First-principles data

N_O in amorphous Ga-Zn oxide (Ga:Zn = 5:1), at an O site originally bonded to Ga at 1.84 Å, Ga at 1.88 Å, Ga at 1.90 Å
functional: HISS
remark: a learned potential made the glass; not checked against measurements, and a related check on crystals missed; a single hole may be bound too weakly; one site in one model
correlation energy U including structural relaxation: 0.96 eV

Si–Si scission by aqueous NH4⁺/HF2⁻ in SiF3-SiH3 (Si cluster model), 3 further explicit waters, etchant at 1 mol/L, its parts already together, associative path
functional: ωB97M-V/C-PCM//B3LYP-D4
remark: this method missed its lab check
free energy of TS1 (Si–F formation with H transfer) relative to the isolated reactants at 25 °C: 22.3 kJ mol⁻¹
Gibbs free energy of the first intermediate (adduct) relative to the separated reactants at 25 °C: -4.7 kJ mol⁻¹
free energy of the second transition state (Si–F bond formation and hydrogen transfer) with respect to the isolated reactants at 25 °C: 22.3 kJ mol⁻¹
ΔG of the second intermediate vs. separated reactants (adduct, 25 °C): 14.5 kJ mol⁻¹
Gibbs energy of the third transition state relative to the separated reactants (Si-Si breaks and H transfer, 25 °C): 63.0 kJ/mol
ΔG of the product complex vs. separated reactants (25 °C): -148.8 kJ mol⁻¹

AlHF on the Al-terminated (110) surface of D0₂₃ ZrAl3
functional: optB88-vdW//rev-vdW-DF2
remark: the same calculation in rev-vdW-DF2 missed its lab check
formation energy using bulk aluminum and the gas-phase HF molecule as references: -2.25 eV

Cu [Fm-3m], Mn-S pair (Mn on Cu's site and S on Cu's site), 108-site supercell
functional: RPBE on rescaled r2SCAN geometries
remark: the same calculation in r2SCAN missed its lab check on indium's pairs in Cu and Ag
Eb of the most stable configuration found (Eb > 0 for attraction): 0.114 eV